Simulation summary

When H2 adsorbed on product surface of O-H* + MoOCl4 → O-MoOCl3* + HCl on methylated amorphous SiO2 (a model for SiOCH with 2.8 Si-CH3 and 1.4 OH per square nanometer) (supercell area 1.45 nm², p_gas = 10 Pa) is calculated with transition-state theory on optB88-vdW//r2SCAN+rVV10 (remark: not checked against measurements; one patch of a glass that a learned potential made; the reference surface relaxed to a lower form; the slab may have a lower form), the log10 of the equilibrium fractional coverage by the intact molecule at 250 °C, ignoring reactions is -7.0.